Formula  Space group  Case  Functional  Remark  Result
gas-phase dissociative electron attachment e⁻ + BCl(NMe2) → BCl + NMe2⁻  -  -  r²SCAN-D4//ωB97X-D3(BJ)  not checked against measurements  0 K thermochemical limit for the reaction 3.46 eV
hydroxylated alpha-phase Al₂O₃ (0001) with 15.3 × 10¹⁴ bridging OH groups per cm²  -  C atom (bonded to H, O and 2 C; one of 4 alike) of intact adsorbed Hf(OiPr)4, adsorbed at a surface density of 0.73 × 10¹⁴ per cm²  PBEsol ΔSCF on r²SCAN+rVV10 geometries  its lab check passed, but had no case like this  binding energy E_b of the carbon 1s level with respect to the vacuum level of the surface without adsorbates (calibrated to one measured line) 290.87 eV
the gas-phase dissociative electron attachment e⁻ + Hf(SH)4 → Hf(SH)3⁻ (rearranged) + SH  -  -  r²SCAN-D4//ωB97X-D3(BJ)  not checked against measurements  0 K thermochemical limit for the reaction 0.61 eV
Si₂Ge≡Si• defect at a HfO₂/SiO₂ dielectric on Si₀.₇₅Ge₀.₂₅(001) pseudomorphic to Si  -  0.4 Å into the Si0.75Ge0.25 from interface 1, the upper (001) face of Si0.75Ge0.25 against SiO2, total charge 0, reaction: Si-H → bare Si + H in a nearby bond  HISS  one path at one site in one model; the same calculation in HSE06 missed its lab check  forward barrier height 2.83 eV
free pair of neutral oxygen and iron atoms  -  lowest electronic state found, unrestricted calculation  scalar-relativistic LDA  unlike r2SCAN's  number of spin-up minus spin-down electrons with the atoms 0.45 Å apart 0.00; number of spin-up minus spin-down electrons with the atoms 0.5 Å apart 0.00; number of spin-up minus spin-down electrons with the atoms 0.6 Å apart 0.00; number of spin-up minus spin-down electrons with the atoms 0.7 Å apart 0.00; number of spin-up minus spin-down electrons with the atoms 0.8 Å apart 0.00; number of spin-up minus spin-down electrons with the atoms 1.1 Å apart 0.00
Ni2Si  Pnma  interstitial H  r2SCAN  not checked against measurements  ΔE_f relative to the most stable H site (Ni-rich limit set by E_f = 0 for a native defect) 0.72 eV; ΔE_f relative to the most stable H site (Si-rich limit set by E_f = 0 for a native defect) 0.33 eV; relative formation energy of H (most stable site = 0) at chemical potentials midway between the two limits 0.00 eV
Ru (elemental ruthenium)  -  substitutional Be (Be_Ru)  RPBE  the same calculation in PBEsol missed its lab check  Ω_rel -3.1 Å3; formation energy sensitivity to equibiaxial tensile strain in the (001) plane, ∂E_form/∂ε 93 meV/%; strain coefficient of the formation energy for uniaxial stress along [100], tension positive 35 meV/%
monoclinic hafnium dioxide  -  La substituting for Hf (La_Hf), charge +2, spin 3/2, about C1 symmetry, nucleus: O with 2 Hf at 2.05 to 2.22 Å, 1 O at 2.31 Å and 1 La at 2.35 Å, 5.96 Å from the atom with the most spin, mean of 2 alike  r²SCAN on HSE06 geometries  a lower, rearranged state exists  C_Q(¹⁷O) -7.73 MHz; Voronoi spin population of the atom 0.468 electrons
gaseous SeOCl2  -  name: dichlorooxoselenium  ωB97M-V without VV10//ωB97X-D3(BJ)  not checked against measurements  orientationally averaged static electronic polarizability 9.43 Å3
Pd (palladium)  #225  γ-line for a rigid shift of 1/6[112̄] on the (111) plane, ε_⊥ = −3% (tension positive), energies as enthalpies at the resulting constant normal stress  PBEsol on r²SCAN geometries  not checked against measurements  unstable stacking fault energy γ_usf with relaxation only normal to the slip plane 332 mJ/m²; generalized stacking fault energy (GSFE) at the end of the slip path, relaxed only normal to the fault plane 205 mJ/m²
Y-substituted wurtzite AlN (8.33% cation-site substitution)  -  (0001) film, biaxial strain ε = -2%, one quasi-random cation arrangement in an Al₄₄Y₄N₄₈ cell  r²SCAN+rVV10  this method missed its lab check  high-frequency dielectric constant perpendicular to the c axis 4.43; ε_∞ parallel to c 4.63
bare Mo(110) slab  -  tetrakis(dimethylamido)hafnium adsorbed on a full inhibitor layer of acetic acid (bound by AcOH → C2H3O* + O* + ½ H2; 3.9 per nm²), simulation cell cross-section 1.54 nm²  r²SCAN+rVV10  not checked against measurements  molecular ΔE_ads (negative for binding) -0.94 eV